HfPt<sub>6</sub>Zn (No. 123); DFT-r2SCAN; reflectance at 450 nm: 61 %; reflectance at 550 nm: 59 %; reflectance at 633 nm: 55 %; reflectance at 650 nm: 54 %